First-principles data

## Ru4CoAu4 (space group I4/mmm, #139)
hybrid DFT (HSE06) results
remark: doubtful
energy of mixing from Ru4Au5 and Ru4Co5 in the I4/mmm structure: -91.60 meV/atom